Calculated properties

Compound & Symmetry & Case & Method & Remark & Highest phonon wavenumber at q = 0 (without LO–TO splitting) [cm-1] \\
\hline
rhombohedral Al1 N7 Sc5 Y1 & R3m & -2% uniaxial strain along [1-100] & PBEsol & without LO-TO splitting & 672 \\
tetragonal In1 O2 S1 Y1 & P4mm & - & PET-OMAD-S (machine-learned potential) & without LO-TO splitting & 547 \\